Crystal	Symmetry	System	Functional	Result
NdScO3	Pnma	at 300 K	r2SCAN	κL 5.2 W/m·K; monoisotopic lattice thermal conductivity 5.2 W/m·K; lattice contribution to the thermal conductivity with 100 nm grains 3.2 W/m·K; thermal diffusivity due to phonons 2.0 mm²/s; constant-volume volumetric heat capacity ρc_v 2.56 MJ/(m³ K); heat-capacity-weighted anharmonic phonon linewidth as a percentage of frequency 2.4
BaLu2Te4 (barium lutetium telluride)	Pnma, #62	evaluated at temperature T = 600 K	r2SCAN+rVV10	phonon thermal conductivity in the a direction inside one 100 nm grain 0.59 W/m·K; b-axis κph within one 100 nm crystallite 1.1 W/m·K; c-axis κph within one 100 nm crystallite 0.67 W/m·K
ZrAsO4	Cm	holes	HSE06 + SOC	Seebeck coefficient at 900 K and a carrier concentration of 1e+18 cm⁻³ 796 μV/K; Seebeck coefficient at 900 K and a carrier concentration of 1e+19 cm⁻³ 598 μV/K; Seebeck coefficient at 900 K and a carrier concentration of 1e+20 cm⁻³ 399 μV/K; Seebeck coefficient at 900 K and a carrier concentration of 1e+21 cm⁻³ 199 μV/K
IrBr3 (iridium bromide)	C2/m, #12	-	HSE06	ε_inf 4.97; real part of the refractive index 2.23; optical birefringence 0.359; reflectance in the transparent region below the gap 0.145; electronic dipole polarizability 14.2 Å³ per formula unit